Simulation summary

| Compound | Space group | Theory | AMSET hole drift mobility at T = 600 K [cm² V⁻¹ s⁻¹] | Maximum p-type power factor at 600 K from AMSET [μW/(cm K²)] | S (AMSET, p = 10¹⁹ cm⁻³, T = 600 K) [μV K⁻¹] | Figure of merit zT at 600 K and optimal hole doping, using an assumed value of κ<sub>l</sub> | AMSET-calculated p-type mobility at 600 K along the axis with the second-highest mobility [cm² V⁻¹ s⁻¹] | Polar optical phonon scattering rate of holes in the pure crystal at 600 K [per ps] |
|---|---|---|---|---|---|---|---|---|
| potassium gallium antimonide KGaSb<sub>4</sub> | #62 | AMSET without the carriers' screening of phonons (r2SCAN's bands fitted to HSE06's, with spin-orbit coupling) | 80 | 9.4 | 289 | 0.45 | 64 | 40.8 |
| chalcopyrite AgGaTe<sub>2</sub> | - | AMSET without the carriers' screening of phonons (r2SCAN's bands fitted to HSE06's, with spin-orbit coupling) | 59 | 18.5 | 337 | 0.63 | 54 | 57.2 |
| Sn<sub>2</sub>P<sub>2</sub>Se<sub>6</sub> | #7 | AMSET without the carriers' screening of phonons (r2SCAN's bands fitted to HSE06's, with spin-orbit coupling) | 4 | 3.7 | 436 | 0.20 | 3 | 384.4 |
| MgCdTe2 | P-4m2 | AMSET without the carriers' screening of phonons (r2SCAN's bands fitted to HSE06's, with spin-orbit coupling) | 13 | 9.8 | 413 | 0.43 | 13 | 167.5 |
| lithium zinc indium telluride LiZn<sub>2</sub>InTe<sub>4</sub> | #121 | AMSET without the carriers' screening of phonons (r2SCAN's bands fitted to HSE06's, with spin-orbit coupling) | 29 | 12.4 | 371 | 0.52 | 28 | 106.1 |
| Sn2SiTe6 | C2/c | AMSET without the carriers' screening of phonons (r2SCAN's bands fitted to HSE06's, with spin-orbit coupling) | 14 | 3.1 | 324 | 0.17 | 11 | 121.2 |